Crystal  Symmetry  Method  Result
Cs4ZnS3  P21/c  r²SCAN+rVV10  distance between the nearest zinc and sulfur atoms 2.25 angstrom; distance between the nearest cesium and sulfur atoms 3.37 angstrom
FeC6N2H4Br2  Pmc21  r²SCAN+rVV10  distance between the nearest carbon and hydrogen atoms 1.08 angstrom; distance between the nearest carbon and nitrogen atoms 1.15 angstrom; shortest C–C bond length 1.38 angstrom; distance between the nearest iron and nitrogen atoms 2.04 angstrom; distance between the nearest iron and bromine atoms 2.61 angstrom
CsBaPuBr6  P-31c  r²SCAN+U  distance between the nearest plutonium and bromine atoms 2.89 angstrom; distance between the nearest barium and bromine atoms 3.22 angstrom; distance between the nearest cesium and bromine atoms 3.65 angstrom
ordered RhSb0.5As0.5  P21/m  DFT-r2SCAN  distance between the nearest rhodium and arsenic atoms 2.43 angstrom; distance between the nearest rhodium and antimony atoms 2.60 angstrom
NiPd3Te8  C2/m  r²SCAN+rVV10  distance between the nearest nickel and tellurium atoms 2.60 angstrom; distance between the nearest palladium and tellurium atoms 2.70 angstrom
Mg3Zr3N  Fd-3m  DFT-r2SCAN  distance between the nearest zirconium and nitrogen atoms 2.35 angstrom; shortest Mg–Mg bond length 2.78 angstrom
Sc3Mg4Au4  Immm  DFT-r2SCAN  distance between the nearest magnesium and gold atoms 2.73 angstrom; distance between the nearest scandium and gold atoms 2.83 angstrom
LaYAu2  P4/mmm  DFT-r2SCAN  distance between the nearest yttrium and gold atoms 3.06 angstrom; distance between the nearest lanthanum and gold atoms 3.31 angstrom